{"formula": "oxidative addition RhCl(CO)(g) + H2(g) → RhH2Cl(CO)(g)", "xc": "transition-state theory with Eckart tunneling on PBE0-D3(BJ)//ωB97X-D3(BJ)", "remark": "the same calculation in ωB97M-V missed its lab check on rates; spin-contaminated; needs a change of spin, so may be far slower; may be far slower at low pressure", "log10 of the rate constant in cm³ molecule⁻¹ s⁻¹ (100 °C, singlet path, high-pressure limit)": -11.7, "log10 of the rate constant in cm³ molecule⁻¹ s⁻¹ (200 °C, singlet path, high-pressure limit)": -11.0, "log10 of the rate constant in cm³ molecule⁻¹ s⁻¹ (300 °C, singlet path, high-pressure limit)": -10.6, "log10 of the rate constant in cm³ molecule⁻¹ s⁻¹ (400 °C, singlet path, high-pressure limit)": -10.2}